Calculations on a neutral Y-site vacancy in Y₂VIr₃ (space group R-3m) (24-atom cell, from the pure elements) with SevenNet-0 (machine-learned potential) yield a formation enthalpy of 2.35 eV.

Calculations on the neutral Cu interstitial in Pb₂CdSnSe₄ (space group R-3m) (32-atom cell, from the pure elements) with r2SCAN+SOC (remark: doubtful: it includes the strain energy of another functional's geometry) yield a formation enthalpy of 0.98 eV.

Calculations on a neutral Se-site vacancy (site 7 of 7) in Pb₇Bi₄Se₁₃ (space group P-1) (48-atom cell, from the pure elements) with AM05 (remark: doubtful: it includes the strain energy of another functional's geometry) yield a formation enthalpy of 1.89 eV.

With r²SCAN, we obtain for a neutral Ta-site vacancy in Ta₄CoSi (space group I422) (24-atom cell, from the pure elements) a formation enthalpy of 4.02 eV.

Calculations on a neutral Sc vacancy (next to 4 Ag and 9 Sc) in Sc4RuAg (space group P4/mmm) (24-atom cell, from the pure elements) with r²SCAN yield a formation enthalpy of 1.40 eV.

With N12, we obtain for a neutral native Tl interstitial in RbTlC₂O₆ (space group R-3) (30-atom cell, from the pure elements) (remark: doubtful: it includes the strain energy of another functional's geometry) a formation enthalpy of 1.34 eV.

With PBEsol, we obtain for a neutral Ti-site vacancy in TiVO₃ (space group R3c) (40-atom cell, from the pure elements) (remark: doubtful) a formation enthalpy of 4.23 eV.

With r2SCAN+rVV10, we obtain for a neutral In-site vacancy in InNiSb (space group F-43m) (24-atom cell, from the pure elements) a formation enthalpy of 0.75 eV.